Computed values

| Compound | Space group | System | Theory | Result | experiment |
|---|---|---|---|---|---|
| Rh2RuScB | P4/mmm, #123 | - | PBEsol | DOS within ~0.2 eV of EF 0.507 states/eV per atom; Hill shear modulus 127.4 GPa; Young's modulus (Voigt–Reuss–Hill average) 321.0 GPa; elastic tensor component C11 459.8 GPa; elastic tensor component C12 106.7 GPa; elastic tensor component C13 101.2 GPa | - |
| AlGa2MgBa | I-4m2, #119 | - | PBEsol | DOS within ~0.2 eV of EF 0.367 states/eV per atom; Hill shear modulus 37.29 GPa; Young's modulus (Voigt–Reuss–Hill average) 89.70 GPa; elastic tensor component C11 88.73 GPa; elastic tensor component C12 31.17 GPa; elastic tensor component C13 33.20 GPa | - |
| Ti3TeSe5 | P31m, #157 | - | rev-vdW-DF2 | DOS within ~0.2 eV of EF 0.368 states/eV per atom | - |
| In2Rh3Ti | P4/mmm, #123 | - | AM05 | DOS within ~0.2 eV of EF 0.496 states/eV per atom | - |
| Hf3S2SeTe3 | R3, #146 | - | optB86b-vdW | DOS within ~0.2 eV of EF 0.178 states/eV per atom | - |
| Cd2Zn3Al | R-3m | on the lattice of Mg2Zn3Al | vdW-DF-cx | DOS within ~0.2 eV of EF 0.336 states/eV per atom | - |
| As5P3 | P3m1, #156 | +3% uniaxial strain along [11-20] | vdW-DF-cx | DOS within ~0.2 eV of EF 0.167 states/eV per atom; strain energy per atom 6.344 meV per atom; uniaxial tensile stress (negative in compression) 2.863 GPa | - |
| Au | Fm-3m | - | PBEsol | DOS within ~0.2 eV of EF 0.284 states/eV per atom; Fermi velocity averaged over the Fermi surface 13.37 10⁵ m/s; ħω_p (directional average) 8.929 eV; ρ × λ (directional average) 8.362 10⁻¹⁶ Ω m² | plasma energy = 8.7 eV |